First-principles data

- HfTi8 in I4/mmm: DFT-r2SCAN Hf 5d orbital occupancy per atom 3.4, centre of gravity of the occupied Hf 5d states with respect to the Fermi energy -1.51 eV, Ti 3d orbital occupancy per atom 2.9, centre of gravity of the occupied Ti 3d states with respect to the Fermi energy -1.19 eV